DFT results

CuAlTe2 (No. 122), (110)-oriented surface, 6.5-Å-thick slab by PET-OMAD-S (machine-learned potential) → surface energy γ 0.32 J/m²
W5Mo (No. 65), (010)-oriented surface, 6.7-Å-thick slab by EAM (force field) → surface energy γ 2.50 J/m²
Sn3GeSi2N8 (No. 6) by PET-OMat-S (machine-learned potential) → shear modulus (VRH average) 51.24 GPa, polycrystalline Young's modulus (Hill) 136.3 GPa
LiPd4AgAl2 (R-3m), Ni substituting for Ag, 1 in 4 by PBE → average DOS within approximately ±0.4 eV of the Fermi level 0.422 states/eV per atom
lime (CaO), (110)-oriented surface, 13.3-Å-thick slab by r2SCAN (remark: doubtful: it includes the strain energy of another functional's geometry) → surface energy γ 1.75 J/m² [expt.: CaO (Fm-3m): mean surface energy = 1.31 J/m² (heat of solution)]
CoNiSi4 (No. 166) by PBEsol → ΔEf -0.54 eV atom⁻¹
chalcopyrite MgGeAs2, (110)-oriented surface, 10.6-Å-thick slab by PBEsol → conduction band minimum below the vacuum level 4.35 eV
Rb2KScH6 (No. 225) by HSE03 → calculated minimum direct band gap 4.085 eV
W2S3Se (No. 8) by r2SCAN+rVV10 → hole effective mass (harmonic mean over directions) 0.642 mₑ
BiSbSTe2 (No. 160), nanosheet, 3-layer stack by HSE06 → calculated minimum direct band gap 0.188 eV
YScN2 (P4/mmm), (110) surface, 9.5 Å film by HSE03 → VBM depth below vacuum 3.60 eV
SnSiO4 (Cmmm) by PBEsol → V/N 10.0 Å^3/atom
Ru2Co3Rh (No. 156) by PBEsol → V/N 12.0 Å^3/atom
Mg2GaAl3O8 (No. 166), neutral aluminum vacancy (V_{Al}), 28-atom supercell by BLYP → total spin magnetic moment of the cell 3 μ_B, maximum spin magnetic moment on a single atom 0.539 μ_B
HfNbCN (R3m), neutral C vacancy, 28-atom cell, from the pure elements by LDA → ΔEf 1.57 eV
MnFePdNi (Ama2), (100) surface, 4.3 Å film by PBE → surface energy γ 1.54 J/m²
TiNbInC (No. 187), nitrogen at the carbon position (N_{C}), substituted fraction x = 1/8 by r2SCAN → average DOS within approximately ±0.4 eV of the Fermi level 0.382 states/eV per atom
TiNiCd (No. 189) by MACE-MPA-0 (machine-learned potential) → V/N 15.7 Å^3/atom
InGaSe2, nanosheet by HSE06 (remark: doubtful) → conduction band minimum below the vacuum level 3.78 eV
TaWS4, nanosheet by SCAN → calculated bandgap energy 0.00 eV
GaScN2 (No. 160), (11-20)-oriented surface, 6.6-Å-thick slab by PBE → conduction band minimum below the vacuum level 2.58 eV
TiSiO4 (No. 187), aluminum at the silicon position (Al_{Si}), substituted fraction x = 1/6 by LDA (remark: doubtful: the moment doesn't fit the electron count, so bands are partly filled on this k-mesh) → total spin magnetic moment of the cell 0.778 μ_B, maximum spin magnetic moment on a single atom 0.109 μ_B
FeNiF4 (No. 65), neutral hydrogen interstitial defect (H_{i}), 24-atom supercell, elemental reference states by PBEsol (remark: doubtful: it includes the strain energy of another functional's geometry) → ΔEf 1.28 eV
In2GaTe2Se (No. 156), lead at the indium position (Pb_{In}) (next to 6 Te), 25% Pb-doped by r2SCAN → a-axis lattice constant 4.291 angstrom, c lattice constant 10.54 angstrom, doped-site bond distance d_avg, averaged over the 6 nearest neighbours 3.254 angstrom, ΔV_atom/V_atom 3.161 %